Calculated properties

ScPd2Au (space group Pmmn, no. 59) was studied in r²SCAN, where its real permittivity ε′ at 633 nm equals 4.2 and its imaginary permittivity ε″ at 633 nm equals 16. Within r²SCAN, ZrNiRuGa (space group F-43m) is found to have a real permittivity ε′ at 633 nm of 8.7 and an imaginary permittivity ε″ at 633 nm of 19. Nd3Ni13B2 (space group P6/mmm, no. 191) was studied in r²SCAN, where its real permittivity ε′ at 633 nm equals -6.7 and its imaginary permittivity ε″ at 633 nm equals 26. Within r²SCAN, La6AuIn (space group I4/mmm, no. 139) is found to have a real permittivity ε′ at 633 nm of -12 and an imaginary permittivity ε″ at 633 nm of 23. MgRuGe (space group Pnma, no. 62) was studied in r²SCAN, where its real permittivity ε′ at 633 nm equals -2.1 and its imaginary permittivity ε″ at 633 nm equals 19. NaGaGeTe3 (space group Cmcm, no. 63) was studied in r²SCAN+rVV10, where its real permittivity ε′ at 633 nm equals 20 and its imaginary permittivity ε″ at 633 nm equals 6.9. Ti2TaMo (space group Immm, no. 71) was studied in r²SCAN, where its real permittivity ε′ at 633 nm equals -3.8 and its imaginary permittivity ε″ at 633 nm equals 20. Within r²SCAN, ZrTa4Mn5 (space group P4/mmm, no. 123) is found to have a real permittivity ε′ at 633 nm of 18 and an imaginary permittivity ε″ at 633 nm of 35. MnFeCoSi (space group F-43m, no. 216) was studied in r²SCAN, where its real permittivity ε′ at 633 nm equals 13 and its imaginary permittivity ε″ at 633 nm equals 16. Within r²SCAN, ordered LaMg0.2Zn0.8 (space group P4/mmm, no. 123) is found to have a real permittivity ε′ at 633 nm of -5.3 and an imaginary permittivity ε″ at 633 nm of 22. Mg3Ni2Sn (space group Fd-3m, no. 227) was studied in r²SCAN, where its real permittivity ε′ at 633 nm equals -11 and its imaginary permittivity ε″ at 633 nm equals 21. CoP (space group Cmc21, no. 36) was studied in r²SCAN, where its real permittivity ε′ at 633 nm equals 9.8 and its imaginary permittivity ε″ at 633 nm equals 24. Within r²SCAN, Sc2ZrGa (space group P4/mmm, no. 123) is found to have a real permittivity ε′ at 633 nm of -5.8 and an imaginary permittivity ε″ at 633 nm of 19. Within r²SCAN, YMg4Pt2 (space group P42/mnm) is found to have a real permittivity ε′ at 633 nm of -6.8 and an imaginary permittivity ε″ at 633 nm of 16. Within r²SCAN, Ca5PtGa2 (space group I4/mcm, no. 140) is found to have a real permittivity ε′ at 633 nm of -4.0 and an imaginary permittivity ε″ at 633 nm of 11. HgPu2O2 (space group I4/mmm) was studied in r²SCAN, where its real permittivity ε′ at 633 nm equals -3.1 and its imaginary permittivity ε″ at 633 nm equals 7.1.